DFT results

1. TiMo3CN3 [P3m1], fluorine-on-carbon substitution (next to 3 Mo and 3 Ti), 25% F doping: DFT (LDA) N(E) within ~0.4 eV of E_F 0.471 states/eV per atom
2. rutile VO2 [P42/mnm], under +2.4% of biaxial strain in the (001) plane: WC N(E) within ~0.4 eV of E_F 0.562 states/eV per atom, spin polarization near E_F 75.18 %, max. atomic spin moment m_s 0.994 μ_B
3. Hf2TiVO8 [C222]: DFT-PBEsol (remark: doubtful) N(E) within ~0.4 eV of E_F 0.269 states/eV per atom, spin polarization near E_F 92.31 %
4. Zr3NbC4 [R-3m], hafnium-on-zirconium substitution (site 2 of 2), 1 out of 12: DFT-PBEsol N(E) within ~0.4 eV of E_F 0.248 states/eV per atom
5. ZrMo3Te8 [Pm]: r2SCAN+rVV10 N(E) within ~0.4 eV of E_F 0.460 states/eV per atom
6. TaFe2 [P63/mmc], Ru substituting for Fe (site 2 of 2), 12.5% Ru: DFT-PBE N(E) within ~0.4 eV of E_F 1.175 states/eV per atom, spin polarization near E_F -10.13 %, net spin magnetic moment per cell 7.859 μ_B, max. atomic spin moment m_s 1.374 μ_B
7. fcc Ir [Fm-3m], neutral N interstitial, 27-atom cell: DFT-PBEsol N(E) within ~0.4 eV of E_F 0.908 states/eV per atom
8. ordered Sn0.25Ge0.75 [P3m1], neutral vacancy on the germanium sublattice (site 2 of 9), 36 atoms/cell: DFT-PBEsol N(E) within ~0.4 eV of E_F 0.237 states/eV per atom
9. face-centered cubic Au, neutral boron at an interstitial site, 27 atoms/cell: WC (remark: doubtful) N(E) within ~0.4 eV of E_F 0.275 states/eV per atom
10. InVP2Br2 [P-6m2], silicon-on-phosphorus substitution, 12.5% Si doping: PBE+D3(BJ) N(E) within ~0.4 eV of E_F 0.547 states/eV per atom
11. Cu5Ag3 [I4/mmm]: DFT (LDA) N(E) within ~0.4 eV of E_F 0.296 states/eV per atom
12. CdCu3S4 [P3m1]: DFT (LDA) N(E) within ~0.4 eV of E_F 0.618 states/eV per atom